Calculated properties

| compound | space group | functional | result |
|---|---|---|---|
| K₂ScInI₆ | R3 | r2SCAN+rVV10 | average Bader charge of K 0.85 e; average Bader charge of Sc 1.81 e; average Bader charge of In 0.66 e; average Bader charge of I -0.69 e |
| MgTi₄Se₈ | R3̄m | DFT-r2SCAN | average Bader charge of Mg 1.69 e; average Bader charge of Ti 1.68 e; average Bader charge of Se -1.05 e |
| FeNiPd | C2/m | DFT-r2SCAN | average Bader charge of Fe 0.57 e; average Bader charge of Ni -0.08 e; average Bader charge of Pd -0.49 e |
| inverse spinel nickel cobaltite | P4₁22 | r2SCAN+U | average Bader charge of Ni 1.42 e; average Bader charge of Co 1.46 e; average Bader charge of O -1.09 e |
| MnRhSe₄ | P2/m | r2SCAN+rVV10 | average Bader charge of Mn 1.12 e; average Bader charge of Rh 0.33 e; average Bader charge of Se -0.36 e |
| cadmium chloride | R3̄m | r2SCAN+rVV10 | average Bader charge of Cd 1.21 e; average Bader charge of Cl -0.61 e |
| KCo₂ScCl₈ | C2/m | r2SCAN+U+rVV10 | average Bader charge of K 0.89 e; average Bader charge of Co 1.24 e; average Bader charge of Sc 2.02 e; average Bader charge of Cl -0.67 e |
| Y₂Zr₄In₃N₃ | C2/c | DFT-r2SCAN | average Bader charge of Y 1.64 e; average Bader charge of Zr 1.49 e; average Bader charge of In -1.08 e; average Bader charge of N -1.99 e |
| LaAg₂Al | P6₃/mmc | DFT-r2SCAN | average Bader charge of La 1.52 e; average Bader charge of Ag -1.08 e; average Bader charge of Al 0.64 e |
| LiTlY₂S₄ | Cmcm | DFT-r2SCAN | average Bader charge of Li 0.87 e; average Bader charge of Tl 0.65 e; average Bader charge of Y 2.04 e; average Bader charge of S -1.40 e |
| La5ZnAl4 | P4/mmm | DFT-r2SCAN | average Bader charge of La 1.11 e; average Bader charge of Zn -1.06 e; average Bader charge of Al -1.12 e |
| CaMgCu₂ | R3̄m | DFT-r2SCAN | average Bader charge of Ca 1.36 e; average Bader charge of Mg 1.41 e; average Bader charge of Cu -1.38 e |
| Sr₃Au₄In₂Ga₂ | P3̄m1 | DFT-r2SCAN | average Bader charge of Sr 1.42 e; average Bader charge of Au -1.24 e; average Bader charge of In 0.45 e; average Bader charge of Ga -0.11 e |
| Pt3CuSi5 | C2/c | DFT-r2SCAN | average Bader charge of Pt -1.84 e; average Bader charge of Cu 0.30 e; average Bader charge of Si 1.04 e |
| Cu2CoBr5 | Cm | r2SCAN+U+rVV10 | average Bader charge of Cu 0.68 e; average Bader charge of Co 1.08 e; average Bader charge of Br -0.49 e |
| Sc₆Cu₅Ga | Cmmm | DFT-r2SCAN | average Bader charge of Sc 1.49 e; average Bader charge of Cu -1.48 e; average Bader charge of Ga -1.55 e |